{"formula": "indium gallium zinc oxide", "sg": "P2/m", "case": "zinc-site magnesium complexed with a vacant zinc site, Ga and Zn ordered in rows, charge -1, spin 1/2, about C1 symmetry, nucleus: Mg with 5 O at 1.98 to 2.09 Å, part of the defect, 4.02 Å from the atom with the most spin", "xc": "hybrid DFT (HSE06)", "remark": "this charge is never the stable one", "magnesium-25 quadrupole coupling constant eQV_zz/h [MHz]": -4.44, "quadrupole asymmetry parameter": 0.38, "net spin within the atom's Voronoi cell [electrons]": 0.000}
{"formula": "gas-phase dissociative electron attachment e⁻ + MoO2EtCl → MoO2Et + Cl⁻", "xc": "r²SCAN-D4//ωB97X-D3(BJ)", "remark": "not checked against measurements", "thermochemical reaction threshold ΔE(0 K) [eV]": 0.84}
{"formula": "amorphous Al2O3 with 7.2 OH per nm²", "case": "reaction SiH3Cl → SiH3* + Cl*, 1.11 nm² cell", "xc": "ωB97M-V//r²SCAN+rVV10", "remark": "r2SCAN+rVV10 missed its lab check on barriers; a lower path may exist; one patch of a glass that a learned potential made; the slab has a lower form", "saddle-point energy relative to the isolated reactants [eV]": 0.20}
{"formula": "C15 HfZn2", "sg": "Fd-3m", "xc": "r²SCAN+rVV10//rev-vdW-DF2", "remark": "not checked against measurements", "E_form [eV atom⁻¹]": -0.30}
{"formula": "Si2N2O", "sg": "Cmc21", "case": "Al on Si's site, charge +1, spin 1, about C1 symmetry, nucleus: O with 2 Si at 1.61 to 1.64 Å, 2.71 Å from the atom with the most spin", "xc": "r²SCAN on HSE06 geometries", "remark": "in a test radical the isotropic part was over 25% off the all-electron value", "¹⁷O isotropic hyperfine coupling constant [MHz]": -2.44, "¹⁷O anisotropic HFCC A_aniso (A∥ = A_iso + 2A_aniso) [MHz]": -3.22}
{"formula": "SiHCl3* dissociation to SiHCl2* + Cl* at the (211) surface of rhodium", "xc": "RPBE//rev-vdW-DF2", "remark": "it probably has a faster way to split; the saddle is mainly another motion than the bond's breaking; further bonds break past the saddle; the reactant is unbound in this method, so this means little", "reaction barrier measured from the adsorbed reactant [eV]": 0.27}
{"formula": "gas-phase electron-impact reaction e + Ag(O2CH) → Ag + O2CH⁺ + 2e with rearrangement of the cation", "xc": "B2GP-PLYP-D3(BJ)//ωB97X-D3(BJ)", "remark": "not checked against measurements", "thermochemical reaction threshold ΔE(0 K) [eV]": 10.56}
{"formula": "methylated amorphous SiO2 with 2.8 Si-CH3/nm² and 1.4 OH/nm² (model of SiOCH)", "case": "reaction O-[C4H12NSi]* + Ru(acac)3 → O-Ru(acac)2* + [C4H12NSi]acac (Ru(acac)3 = tris(acetylacetonato)ruthenium) at a full inhibitor layer of bis(dimethylamino)dimethylsilane (bound by SiMe2(NMe2)2 + H* → SiC4H12N* + C2H7N; 0.7 per nm²), 1.45 nm² cell", "xc": "HSE06-D3(BJ)//r²SCAN+rVV10", "remark": "not checked against measurements; a higher saddle may lie on the way; crowded by its periodic images; one patch of a glass that a learned potential made; the slab may have a lower form", "barrier height measured from the adsorbed state [eV]": 3.83}
{"formula": "Hf0.5Zr0.5O2 (T phase, P42/nmc symmetry)", "case": "clamped to the polar phase's (001) plane at 0% biaxial strain, in its own lowest orientation, one quasi-random Hf16Zr16O64 cell", "xc": "DFT (r2SCAN)", "remark": "the same calculation in r2SCAN+rVV10 missed its lab check", "εr^S (static, mean)": 82.6, "static permittivity normal to the film at fixed strain, with its fourfold axis in the film's plane": 117.8, "lowest principal static κ at fixed strain": 17.3, "intermediate principal clamped static permittivity ε^S": 111.7, "largest principal low-frequency dielectric constant, clamped (fixed strain)": 118.7}
{"formula": "ordered Sc0.125Al0.875N", "sg": "Cm", "case": "ruthenium interstitial defect, an ordered alloy", "xc": "r²SCAN with HSE06 band edges", "remark": "a lower state may be missing; less sure for a partly filled d or f shell; an unsure finite-size correction; the host's gap may be too narrow", "(3+/2+) triple donor level above the valence band [eV]": 1.21, "(3+/2+) triple donor level below the conduction band [eV]": 4.14, "(2+/+) double donor level above the valence band [eV]": 3.14, "(2+/+) double donor level below the conduction band [eV]": 2.20}
{"formula": "sodium ad-atom on a single freestanding sheet of 2H-phase MoSe2", "xc": "hybrid DFT (HSE06)", "remark": "such sites, shapes and spins missed their lab check", "M_tot (spin only, q = +1) [μ_B]": 0.0, "shortest Na–Se interatomic distance at charge +1 [angstrom]": 2.94, "h_Na above the outer atomic plane (q = +1) [angstrom]": 2.23, "Bader net charge on sodium in charge state +1 [e]": 0.91, "M_tot (spin only, q = 0) [μ_B]": 1, "shortest Na–Se interatomic distance at charge 0 [angstrom]": 2.88}
{"formula": "loss of O⁻ from AlOBr on gas-phase electron attachment to leave neutral AlBr", "xc": "ωB97M-V//ωB97X-D3(BJ)", "remark": "not checked against measurements", "thermochemical reaction threshold ΔE(0 K) [eV]": 2.73}
{"formula": "a-In–Ga–Zn–O with cation ratio In:Ga:Zn = 1:1:4", "case": "O atom (bonded to 1 In and 3 Zn; 2.91 Å from the defect) at an O vacancy holding one H (charge -1; as H on metal; the missing O was bonded to 4 Zn; nearest metals Zn at 1.5 Å, Zn at 1.7 Å, In at 2.1 Å, Zn at 2.7 Å and Zn at 3.3 Å)", "xc": "DFT (r2SCAN)", "remark": "not checked against measurements; a learned potential made the glass; it may ionize in a larger cell; metals trap two of the electrons, and in HSE06 such forms are almost never as stable as charge +1; without the cell's charged background, about 0.2 eV higher per unit of positive charge; with the core hole its sign may differ", "initial-state oxygen 1s core-electron binding energy minus its mean value in the film without defects [eV]": -0.03, "O 1s BE shift (initial state only, same atom, defective minus pristine) [eV]": 0.09}
{"formula": "substrate-free Hf0.5Zr0.5O2 film 6 cation layers thick, cut parallel to the (001) plane of the monoclinic P21/c crystal", "case": "Hf and Zr in alternate planes, with 1 HF taken up on each face per 27 Å² cell", "xc": "r²SCAN+rVV10", "remark": "not checked against measurements", "surface stress component parallel to the 5.11 Å lattice vector (positive = tensile) [N/m]": 0.63, "surface stress f⊥ (perpendicular to the 5.11 Å cell edge, positive for tension) [N/m]": 2.13, "magnitude of the shear component of the surface stress along the 5.11 Å axis [N/m]": 0.99}
{"formula": "the aqueous cleavage of the Ge-Sn bond of GeH2(OH)-SnH3 (a cluster model of GeSn) by HF2⁻", "case": "3 further explicit waters, etchant at 1 mol/L, direct path with no adduct", "xc": "B3LYP-D4/C-PCM", "remark": "this method missed its lab check", "free energy difference at 25 °C between the two points that fix the ωB97M-V barrier (upper minus lower) [kJ/mol]": 117.8}
{"formula": "Ag substituting for Cu at the (101)[010] symmetric tilt grain boundary in θ-CuAl2", "case": "1.08 solute atoms per nm²", "xc": "DFT (r2SCAN)", "remark": "not checked against measurements; a lower structure of the clean boundary exists", "ΔE_seg, most stable site, referenced to the like site in bulk CuAl2 (negative for binding) [eV]": -0.23}
{"formula": "NH-for-S substitution in a free-standing octahedral (1T) HfS2 monolayer", "xc": "r²SCAN+rVV10", "lowest-energy charge state for a mid-gap Fermi level [e]": 0.00}
{"formula": "Mo(110) under 3% of biaxial tension", "xc": "r²SCAN+rVV10", "E_vac − EF [eV]": 4.62}
{"formula": "one Ni atom on free-standing monolayer 1H-MoS2 with O in place of one S of the upper face", "case": "where it lands from above, in a periodic sheet of 81 atoms", "xc": "HSE06+rVV10 on r²SCAN+rVV10 geometries", "E_HOMO − E_vac (atom side) [eV]": -5.94, "lowest unoccupied level relative to vacuum on the atom side [eV]": -4.17}
{"formula": "reaction Ru(Me-amd)2(CO)2(g) + 3 [AlH(CH3)2]2(g) → RuAl6(s) + 2 CH3CHNCH3(g) + CH2NH(g) + HCN(g) + 2 CO(g) + 3 H2(g) + 12 CH3(g)", "case": "Me-amd: N,N'-dimethylacetamidinate", "xc": "ωB97M(2) with measured sublimation enthalpies and rev-vdW-DF2's formation energy of the solid", "remark": "the same calculation in ωB97M-V missed its lab check", "ΔHr at 298 K [eV]": 24.70}
{"formula": "germanium", "case": "substitutional cadmium dopant, charge -2, no free-carrier scattering, 1e20 defects/cm³", "xc": "HSE06 (partly with r²SCAN force constants) + T-matrix and Boltzmann transport", "remark": "the same calculation in r2SCAN missed its lab check on dopants that give free carriers", "lattice thermal conductivity reduction at 300 K [%]": 40, "increase in inverse thermal conductivity at 300 K [m K/kW]": 10}
{"formula": "W on Pd's site in amorphous Pd80Si20", "case": "mean over sites", "xc": "RPBE on r²SCAN geometries", "remark": "not checked against measurements; a learned potential made the glass; sites were chosen for an easy hop of the host's atom", "jump barrier into an adjacent palladium vacancy [eV]": 0.52}
{"formula": "tetragonal germanium(IV) oxide", "case": "germanium-site molybdenum", "xc": "DFT (r2SCAN)", "Bader charge of the Mo atom in charge state +2 [e]": 2.95, "Bader charge of the Mo atom in charge state +1 [e]": 2.68, "Bader charge of the Mo atom in charge state 0 [e]": 2.38}
{"formula": "CH3CH2CH2* dissociation to CH3CHCH2* + H* at the (10-15) surface of ruthenium", "xc": "RPBE//rev-vdW-DF2", "remark": "not checked against measurements", "ΔEr (each adsorbed species calculated separately) [eV]": -0.49}
{"formula": "Hf(NMe2)4 adsorbed on hydroxylated monoclinic HfO2(-111), with 2.3 terminal OH and 2.3 bridging OH per nm²", "case": "coverage 0.76 per nm², intact", "xc": "r²SCAN+rVV10", "remark": "at best metastable, as a reacted form is lower in r2SCAN+rVV10", "Q_Bader(adsorbate), net [e]": 0.11, "adsorption-induced vacuum level shift [eV]": -0.63}
{"formula": "bare tungsten(110)", "case": "reaction [CH3O3S]* + MoCl5 → Cl* + [CH3O3S]MoCl4* at a full inhibitor layer of methanesulfonic acid (bound by MeSO3H → CH3SO3* + ½ H2; 6.1 per nm²), 1.48 nm² cell", "xc": "rev-vdW-DF2//r²SCAN+rVV10", "remark": "not checked against measurements; from a constrained structure, not a true saddle; the adsorbed precursor is ionized, so this holds only at about one per cell", "barrier height measured from the adsorbed state [eV]": 4.62}
{"formula": "diamond cubic Si", "sg": "Fd-3m", "case": "vacancy of Si next to interstitial F, charge +1, Cs symmetry, atom: the defect's F, with 1 Si as neighbours", "xc": "DFT (r2SCAN)", "remark": "the structure may be metastable in r2SCAN", "Einstein wavenumber ν̃_E in the stiffest direction with the remaining atoms held fixed [cm^-1]": 549, "second-highest vibrational wavenumber from the single-atom partial Hessian (all other atoms frozen) [cm^-1]": 148, "lowest principal Einstein frequency of the atom with the rest of the lattice held fixed [cm^-1]": 144}
{"formula": "gas-phase ion-pair formation e⁻ + MoMeF → MoMe⁺ + F⁻ + e⁻", "xc": "B2GP-PLYP-D3(BJ)//ωB97X-D3(BJ)", "remark": "not checked against measurements", "thermochemical reaction threshold ΔE(0 K) [eV]": 9.07}
{"formula": "LuNiSi2", "sg": "Cmcm", "case": "r2SCAN structure, axes a < c < b", "xc": "r²SCAN + spin-orbit coupling + Boltzmann transport with a constant mean free path", "remark": "not checked against measurements", "orbital magnetoresistance with the field perpendicular to the current (three-axis average, field × mean free path = 100 T nm) [%]": 1.8, "orbital magnetoresistance with the field perpendicular to the current (three-axis average, field × mean free path = 1000 T nm) [%]": 45, "orbital contribution to the longitudinal magnetoresistance at Bλ = 100 T nm, averaged over x, y and z [%]": 0.75, "orbital contribution to the longitudinal magnetoresistance at Bλ = 1000 T nm, averaged over x, y and z [%]": 16}
{"formula": "TaCl3(OAc)⁺ formation from gaseous TaCl4(OAc)⁺ by neutral loss of Cl", "xc": "ωB97M-V//ωB97X-D3(BJ)", "remark": "not checked against measurements", "D(0 K) [eV]": 0.60}
{"formula": "O-vacancy defect near the interface between Al2O3 and GaN(0001)", "case": "0.8 Å into the amorphous Al2O3 from interface 1, the Ga face, (0001), of GaN against Al2O3, total charge +1, reaction: H in the O vacancy → the vacancy + H on a nearby anion", "xc": "HSE06 + transition-state theory with a kT/h prefactor", "remark": "one path at one site in one model; the products have a lower arrangement; not checked against measurements", "decadic logarithm of the ZPVE-corrected rate constant of the reverse reaction in s⁻¹ at 125 °C": 5.7, "decadic logarithm of the ZPVE-corrected rate constant of the reverse reaction in s⁻¹ at 400 °C": 8.9}
{"formula": "BOC(CF3)(CHC(CF3)(O)) adsorbed on the Ir (111) facet", "xc": "rev-vdW-DF2", "remark": "this method missed its lab check", "E_f vs. BH3(g), H2O(g), CH4(g), HF(g) and H2(g) [eV]": 6.12}